Computed values

| Formula | Symmetry | expt. | Method | Result |
|---|---|---|---|---|
| Ta36InSi17C18 | Cm | - | r²SCAN | ρ_calc 12.17 g/cc; energy relative to the most stable decomposition products 142 meV per atom; E_coh 7.51 eV atom⁻¹; density of states at the Fermi level 0.31 per eV per atom |
| RbCa2Th2Ti4VO16 | P21/c | - | r²SCAN | ρ_calc 5.64 g/cc; energy relative to the most stable decomposition products 45 meV per atom; E_coh 6.70 eV atom⁻¹ |
| AlSbTeO₆ | P312, no. 149 | - | r2SCAN+D4 | ρ_calc 6.01 g/cc; energy relative to the most stable decomposition products 127 meV per atom |
| wurtzite AlP | - | AlP (cubic, F-43m): density 2.4 g/cm³ (300 K); AlP (zincblende, F-43m): cohesive energy 198 kcal/mol | r²SCAN | ρ_calc 2.34 g/cc; energy relative to the most stable decomposition products 5 meV per atom; E_coh 4.23 eV atom⁻¹ |